Calculations on the (H(i) + N(O)) complex in monoclinic ZrO2 (P2_1/c) (charge +1, spin 1/2, on the O site with 3 Zr at a mean 2.09 Å, about C1 symmetry, nucleus: Zr with 6 O at 2.10 to 2.22 Å, 1 N at 2.22 Å and 1 H at 2.38 Å, 2.22 Å from the atom with the most spin) with PBEsol on HSE06 geometries (remark: this charge is never the stable one; the isotropic part lacks core polarization) yield an axial ⁹¹Zr hyperfine coupling b (A∥ = a + 2b) of -1.35 MHz.